Calculated properties

We ran r2SCAN+rVV10 on Ti2TcOs [Fm-3m] and found that its bulk modulus K is 245 GPa.
We ran r²SCAN on Cu2Ga3Nb2 [Cmcm] and found that its magnetic moment is 0.0 Bohr magnetons per atom.
We ran HSE06 on Cu2CdSiSeS3 [Cm] and found that its atomic volume is 20 Å³/atom.
When Nb4AlC3 [P63/mmc] is calculated with r²SCAN, the D_calc is 6.95 g/cm^3, the energy relative to competing phases is 12 meV per atom, the cohesive energy per atom is 7.17 eV per atom and the density of states at the Fermi energy is 0.28 per eV per atom. Measurements on it find a density of 6.98 g/cm³.